| compound | space group | functional | volume [Å³ per atom] |
|---|---|---|---|
| ordered Mg₀.₅Zn₀.₅GeAs₂ | I-4, tetragonal | r2SCAN | 23.6 |